Computed values

At the r²SCAN level, monoclinic MgP$_{2}$O$_{6}$ (#15) shows a net spin moment of 0.00 Bohr magnetons per atom.